| compound | space group | case | functional | remark | electron work function [eV] | experiment |
|---|---|---|---|---|---|---|
| (112̄0) La₃P₂ surface | R3̄m, No. 166 | 8.3 Å film | SCAN+rVV10 | - | 2.73 | - |
| (101̄0) Cr₃V₃Ge₂ surface | R32, No. 155 | 7.5 Å film | HSEsol | - | 4.33 | - |
| Ta2Se | - | neutral Ta vacancy (13-fold site) in a sheet, 54-atom cell | optB88-vdW | doubtful | 4.12 | - |
| SnTi₅ | - | slab model of the (100) surface, about 8 Å thick, with Zr for the outermost Ti | HSE06 | - | 4.08 | - |
| (110) In₅AgMg₄ surface | P4/mmm, No. 123 | 6.8 Å film | HSE06 | doubtful | 3.92 | - |
| Hf2Te | C2/m | (100) surface, 22.6 Å film | PBEsol | - | 4.03 | - |
| MoSi2-type Au2Al | I4/mmm | (101) surface, 12.4 Å film | PBEsol | - | 4.78 | - |
| (110) NbHf₂Ge surface | P4/mmm, No. 123 | 9.8 Å film | vdW-DF3-opt2 | - | 4.53 | - |
| (001) TbB₁₂ surface | Fm3̄m, No. 225 | 7.4 Å film | PBEsol | - | 5.17 | TbB12 (phase not stated): work function = 4.5 eV (compact sample, effective value at 1900 K, thermionic emission) |
| (112̄0) MoVTi₂C₄ surface | R3m, No. 160 | 6.0 Å film | HSE12s | - | 4.04 | - |
| TaNbIn | I4mm | (100) surface, 5.2 Å film | N12 | - | 3.22 | - |
| (001) RuTa₂ surface | I4/mmm, No. 139 | 19.3 Å film | HSE06 | - | 4.27 | - |